r2SCAN meta-GGA gives Bi2SnPb [No. 225] a volume of 30 Å^3/atom.

DFT (PBEsol) gives Pd5LuGe2 [No. 71] a heat of formation of -0.6 eV per atom.